Computed values

Compound & System & Method & Remark & Stable charge across the gap of β-Ga2O3 [e] \\
\hline
O vacancy with added F near the interface of amorphous Al$_{2}$O$_{3}$ on β-Ga$_{2}$O$_{3}$($\bar{2}$01) & d$_{int}$ = 0.7 Å (in a-Al$_{2}$O$_{3}$, from interface #2) & HSE06 & one site in one model; shallow levels aren't counted & 1 \\